At the r²SCAN+rVV10 level, WF6 adsorbed on Ru(0001) (clean surface) (1.01 nm² supercell) shows a change in the cell's dipole moment on adsorption (positive if its positive end points outward) of -0.52 e Å, an adsorption-induced work function change of 0.89 eV, a ΔZPE for adsorption of -0.01 eV and a harmonic adsorption entropy at 250 °C and 1 bar of -173 J/(mol K).